Calculations on a missing As atom neighboring Zn at the Ga position in gallium(III) arsenide (M_tot = 0 μ_B at q = 0, M_tot = 1 μ_B at q = -1, metastable state at q = 0) with r2SCAN (remark: one charge is never the lowest (negative U)) yield a ΔQ (0/-1) of 5.44 amu^½ Å and a largest atom displacement on changing charge state, 0/-1 of 0.60 Å. Calculations on the recoil ejection of HF from the surface of NH2/NH-covered β-Si3N4(0001) (6.0/6.0 per nm²) after addition of HF at 1.3 per nm² (kick to the intact HF along the outward normal, no covalent anchoring, F sitting 0.94 Å lower than the highest atom, cell area 1.50 nm², 0 K) with HSE06 on r²SCAN geometries (remark: not checked against measurements) yield an unrelaxed binding energy of HF (cost of removal as a neutral unit, all atoms fixed) of 1.42 eV. With r2SCAN, we obtain for a free-standing 0.71 nm thick (0001) film of WC (space group P-6m2) (5 atomic layers, both faces W-terminated, with 6.8 H atoms/nm² adsorbed in an ordered layer on the top face, 300 K, current along [1-100]) (remark: not checked against measurements) a Sharvin conductance per unit width with EF shifted by -0.2 eV of 5.08 G₀/nm, a Sharvin conductance per unit width with EF shifted by -0.1 eV of 5.79 G₀/nm, a Sharvin conductance per unit width with EF shifted by +0.1 eV of 5.83 G₀/nm and a Sharvin conductance per unit width with EF shifted by +0.2 eV of 5.28 G₀/nm. With DD-RSH-CAM, we obtain for Ir at the Li position in trigonal LN (remark: a further charge may be stable) a q_min (lowest stable charge state) of -4 e. With HSE06 on r²SCAN geometries, we obtain for an In atom (bonded to 6 O; 3.20 Å from the defect) at an O vacancy holding two H (charge +2; as one H on metal and a hydroxyl; the missing O was bonded to 2 In and 2 Ga; nearest metals Ga at 1.7 Å, In at 2.3 Å, In at 2.4 Å, Ga at 2.6 Å and In at 3.5 Å) in amorphous mixed oxide of indium, gallium and zinc in the atomic proportions 3:2:1 (remark: such values missed their lab check, which had only other elements; a learned potential made the glass) a ¹¹⁵In quadrupolar coupling constant C_Q of 231 MHz. Calculations on a surface As atom (bonded to 3 In, and to Hf of the adsorbate; 0.4 Å below the adsorbate-free surface's top heavy atom) beside the adsorbed product of the step HfCl4 → HfCl3* + Cl* on clean InAs(110) (adsorbed at a surface density of 0.64 × 10¹⁴ per cm²) with HSE06 ΔSCF on r²SCAN+rVV10 geometries (remark: its lab check passed, but had no case like this; the product may have lower forms) yield a ΔEB(As 3d5/2) relative to the substrate line of 0.27 eV. With r2SCAN, we obtain for an In atom (bonded to 6 O; 3.78 Å from the defect) at an O vacancy (charge 0; the missing O was bonded to 1 In and 2 Zn; nearest metals In at 1.2 Å, Zn at 1.8 Å, Zn at 1.8 Å, In at 3.4 Å and Zn at 3.5 Å) in amorphous In-Zn oxide (In:Zn = 1:1) (remark: such values missed their lab check, which had only other elements; a learned potential made the glass) a ¹¹⁵In quadrupolar coupling constant C_Q of 145 MHz and an electric field gradient asymmetry parameter of 0.76. Calculations on wurtzite Zn0.67Mg0.33O doped with Sc (12.5% of cation sites), charge-compensated by cation vacancies (6.25% of cation sites) (zero pressure, one Zn23Mg16Sc6O48 SQS) with LDA (remark: the same calculation in r2SCAN+rVV10 missed its lab check) yield a high-frequency dielectric constant perpendicular to the c axis of 3.82 and a high-frequency relative permittivity ε∞ along c of 3.90.